At the r2SCAN+rVV10 level, a loss peak (mostly the antisymmetric C-H stretch of CH3 bonded to Si) in the infrared difference spectrum (after less before, reacting groups only, field normal to the surface, 20 cm-1 line width) of the step O-SiMe3* + HfCl4 → O-HfCl3* + SiMe3Cl (earlier: SiMe3(NMe2) binds at O-H and loses NMe2 as HNMe2) on α-cristobalite SiO$_{2}$(101) with a single-silanol density of 4.9 nm⁻² (cell area 1.6 nm²) (remark: such values missed their lab check in r2SCAN+rVV10; the product may have lower forms) shows a harmonic wavenumber of 3097 cm-1.
At the DFT (r2SCAN) level, a carbon–germanium defect pair (C$_{\mathrm{i}}$–Ge$_{\mathrm{C}}$) in C in #227 (charge +1, C1 but nearly Cs symmetry, further mode above the host's phonon bands: the 2nd highest of 2, largest on a C with 3 C and 1 Ge as neighbours) shows a harmonic wavenumber of 1382 cm-1.
According to r2SCAN+rVV10, the band of the Hf-O stretch of O bonded to Hf and Si (mixed with the antisymmetric Hf-O stretch of O bonded to three Hf and Si; Si-O stretch of O bonded to three Hf and Si; one mode per cell) at the reacting site after the step O-H* + Si(nPr)Cl3 → O-Si(nPr)Cl2* + HCl on HfO$_{2}$(-111) (monoclinic, hydroxylated, terminal OH 2.3/nm², bridging OH 2.3/nm²) (cell area 1.3 nm²) (remark: such values missed their lab check in r2SCAN+rVV10; the product may have lower forms) has a harmonic wavenumber of 621 cm-1 and a harmonic freq. (deuterated, H → D) of 620 cm-1.
At the DFT (r2SCAN) level, a fluorine–magnesium defect pair (F$_{\mathrm{i}}$–Mg$_{\mathrm{Si}}$) in 4H-SiC (4H polytype, charge 0, Cs symmetry, local vibrational mode: the 6th highest of 6, in a phonon gap) (remark: its lab check passed, but had no case like this) shows a harmonic wavenumber of 666 cm-1, a vibrational frequency in the harmonic approximation with magnesium-26 rather than magnesium-24 in the defect center of 660 cm-1 and a harmonic wavenumber for ¹²C → ¹³C isotopic substitution at a site 1.45 Å from the F atom of the defect of 658 cm-1.